{"compound": "Ni(NO3)2·2H2O", "space_group": "P2_1/c, No. 14", "method": "r²SCAN+U+rVV10", "saturation magnetisation μ_0M_s [T]": 0.17}